Simulation summary

Within GFN1-xTB (tight binding), a sheet of W2Mo2S5Se3 (+1.2% uniaxial strain in its plane, at right angles to a shortest lattice vector) is found to have a harmonic mean of the directional hole effective masses of 1.407 m0, a strain-induced change in total energy of 1.249 meV per atom and a uniaxial stress as force per unit width (positive for tension) of 1.069 N/m.

monoclinic NbPtTe4 (P2/m, #10) (external pressure of 3 GPa) was studied in PBE+D3(BJ), where its cell volume per atom equals 24.5 Å³/atom.

Within PBEsol, hexagonal MoN2V (P6_3/mmc, #194) is found to have a density of states N(E) averaged over approximately EF ± 0.2 eV of 0.424 states/eV per atom.

cubic CoCu3 (Fm-3m, #225) (with the lattice vectors of Cu3Al) was studied in WC, where its calculated band gap equals 0.00 eV.

trigonal AlN3ScY (P3m1, #156) (+0.8% strain applied along the [1-100] axis) was studied in PET-OMat-S+D3(BJ) (machine-learned potential), where its cell volume per atom equals 11.3 Å³/atom.

Within revTPSS, cubic As4Ge3 (P-43m, #215) is found to have a Voigt–Reuss–Hill shear modulus of 30.08 GPa, a Young's modulus (Voigt–Reuss–Hill average) of 75.85 GPa, an elastic stiffness coefficient c11 of 84.34 GPa, an elastic stiffness coefficient c12 of 37.04 GPa, an elastic stiffness coefficient c44 of 35.34 GPa and a νH of 0.261.

A sheet of TiSSe (on the lattice of HfSSe) was studied in r2SCAN (remark: doubtful), where its CBM depth below vacuum equals 5.51 eV.

In6PAs5 (P3m1) was studied in LDA (remark: without LO-TO splitting), where its highest phonon wavenumber at q = 0 (without LO–TO splitting) equals 317 cm⁻¹.

W2SiGe (Pmmm) was studied in PBEsol, where its density of states N(E) averaged over approximately EF ± 0.2 eV equals 0.659 states/eV per atom and its Fermi-surface average of vF equals 6.389 10⁵ m/s.

MoVS4 (P-6m2) (+0.5% biaxial strain in the (0001) plane) was studied in PBE+D3(BJ), where its cell volume per atom equals 17.0 Å³/atom.

C14 Mn2Zr was studied in TPSS, where its density of states N(E) averaged over approximately EF ± 0.4 eV equals 1.188 states/eV per atom, its spin polarization around the Fermi energy equals 15.49 % and its largest local spin magnetic moment μ_spin equals 1.241 Bohr magnetons.

tetragonal Pd2Pt (I4/mmm, #139) was studied in PBE, where its minimum optical phonon frequency ω_min at the Γ point (imaginary modes negative) equals 109.8 cm⁻¹.

A sheet of Pt2STe (+1% uniaxial strain along the shortest lattice vector) was studied in r2SCAN, where its density of states N(E) averaged over approximately EF ± 0.2 eV equals 0.524 states/eV per atom.

Within PBE+U, ErCr7O12 (Im-3) is found to have a unit-cell parameter a of 7.476 Å.

Within PBEsol, Na2CdSe2 (Ibam) (remark: doubtful) is found to have a relative permittivity εr (electronic contribution, averaged over directions) of 5.424 and a n_avg (long-wavelength limit, mean over directions) of 2.329.

MnPtAs (F-43m) was studied in PBE, where its ρ equals 9.946 g/cm^3, its mean NN distance equals 2.602 Å, its unit-cell parameter a equals 6.009 Å and its ⟨d⟩ from the As site to its 4 NNs equals 2.602 Å.